Calculated properties

Ba8NiAgAu2 (No. 10); r2SCAN; resistivity × MFP, worst axis 52.8 ×10⁻¹⁶ Ω m²
La2Ir3Ge5 (No. 72); r2SCAN; volume-normalized absorption cross section of a small nanosphere in water (400–700 nm) 13 μm²/μm³; volume-normalized absorption cross section of a small nanosphere in water (700–1350 nm) 6.4 μm²/μm³
K2CuIn3Se6 (No. 15); r2SCAN+rVV10; average atomic basin volume of potassium from Bader analysis 22.4 Å3; average atomic basin volume of copper from Bader analysis 15.5 Å3; average atomic basin volume of indium from Bader analysis 20.7 Å3; average atomic basin volume of selenium from Bader analysis 37.2 Å3
KH4C2PO6 (P21); r2SCAN shifted to the HSE06 gap; n∞ 1.53; ε∞ 2.34; 589 nm refractive index 1.54; birefringence Δn at long wavelengths 0.049; birefringence value (Δn) at λ = 589 nm 0.050; Abbe number Vd 77
MgIr3B2 (No. 191); r2SCAN (remark: metallic, and in good metals electrons carry most of the heat); Pugh's ductility index (B/G) 1.98; longitudinal sound velocity 5.65 km/s; transverse speed of sound 3.10 km/s; average speed of sound 3.46 km/s; θD 440 K; glass limit of κ_lat 1.2 W m⁻¹ K⁻¹
CsNi2Se3 (No. 164); r2SCAN+rVV10; nearest-neighbour bond length d(Ni–Se) 2.32 Å; nearest-neighbour bond length d(Cs–Ni) 3.49 Å
Ca3Au2Ga (No. 123); r2SCAN; E_f -0.70 eV atom⁻¹
Tl2AgNbSe4 (No. 70); r2SCAN+rVV10; volume 29.0 Å³ per atom
nickel niobate (No. 150); r2SCAN+U; nearest-neighbour bond length d(Nb–O) 1.86 Å; nearest-neighbour bond length d(Ni–O) 2.02 Å
Rb2TlPaTe4 (No. 10); r2SCAN+rVV10; E_f -1.02 eV atom⁻¹
NaBa2ReN4 (No. 11); HSE06; calculated Eg^dir 3.20 eV; calculated Eg (with SOC) 3.20 eV; calculated lowest direct bandgap including spin-orbit interaction 3.21 eV
Ce2O2BrCl (No. 99); r2SCAN+U shifted to the HSE06 gap; optical absorption edge at 1 μm⁻¹ (direct transitions only) 3.75 eV; optical absorption edge at 10 μm⁻¹ (direct transitions only) 6.58 eV; optical absorption coefficient for vertical transitions at a wavelength of 589 nm 0.00 per μm
KInTi2O6 (No. 15); r2SCAN; E_f -2.77 eV atom⁻¹
Ag2Bi2S3Cl2 (No. 2); r2SCAN shifted to the HSE06 gap; n∞ 2.61; ε∞ 6.83; 589 nm refractive index 2.82; birefringence Δn at long wavelengths 0.157; birefringence value (Δn) at λ = 589 nm 0.209; optical absorption edge at 1 μm⁻¹ (direct transitions only) 2.76 eV
Sr2Au3Zn4Bi (No. 115); r2SCAN; mean Bader charge on strontium atoms 1.45 e; mean Bader charge on gold atoms -1.10 e; mean Bader charge on zinc atoms 0.19 e; mean Bader charge on bismuth atoms -0.36 e
Ni5PdAl6 (No. 65); r2SCAN; real relative permittivity (n² − k²) at 633 nm 0.48; imaginary part of the dielectric function at 633 nm 5.8
CeMgNi4 (F-43m); r2SCAN; Fermi-level density of states 0.28 per eV per atom
Ba2Bi3 (No. 52); r2SCAN+rVV10; average atomic basin volume of barium from Bader analysis 30.0 Å3; average atomic basin volume of bismuth from Bader analysis 45.3 Å3
Y4Cu3Zn (Pmmm); r2SCAN; volume 21.2 Å³ per atom
TlCrP2Se7 (No. 5); r2SCAN+rVV10 shifted to the HSE06 gap; n∞ 2.76; ε∞ 7.60; 589 nm refractive index 3.20; birefringence Δn at long wavelengths 0.185; birefringence value (Δn) at λ = 589 nm 0.354; optical absorption edge at 1 μm⁻¹ (direct transitions only) 2.24 eV
PdAg2Au3 (Fddd); r2SCAN; interband contribution to ε2 at 0.5 eV 74; interband contribution to ε2 at 0.75 eV 21; interband contribution to ε2 at 1 eV 9.3; interband contribution to ε2 at 1.25 eV 8.1; interband contribution to ε2 at 1.5 eV 10; interband contribution to ε2 at 2 eV 10
Yb2AlSi2 (No. 127); r2SCAN (remark: metallic, and in good metals electrons carry most of the heat); Pugh's ductility index (B/G) 1.19; longitudinal sound velocity 4.75 km/s; transverse speed of sound 2.99 km/s; average speed of sound 3.29 km/s; θD 361 K; glass limit of κ_lat 0.81 W m⁻¹ K⁻¹
Ti5Si3O (No. 193); r2SCAN; volume 13.5 Å³ per atom
Sc6C2SeS3 (No. 12); r2SCAN; E_f -1.70 eV atom⁻¹